crystal; symmetry; expt.; functional; shear modulus [GPa]; Young's modulus [GPa]
Ir8Ni8Sc6Si7; Fm-3m; -; r2SCAN; 72; 194
cubic cesium germanium triiodide; Pm-3m; -; r2SCAN; 13; 32
S; R-3; "S (Fddd): Young's modulus = 19.5 GPa; S (amorphous, glassy): shear modulus = 2.1 GPa (273 K)"; r2SCAN+D4; 5; 13
CrMgAs; P4/nmm; -; r2SCAN; 43; 109
BaB2O4; R3c; shear modulus = 11 GPa (β), Young's modulus = 30 GPa (β); r2SCAN; 12; 33
nickel(II) tungstate (NiWO4); I4_1md; -; r2SCAN+U; 81; 213
Ca6Si2N; Fm-3m; -; r2SCAN+rVV10; 39; 90
V2SiO5; Fddd; -; r2SCAN+U; 73; 195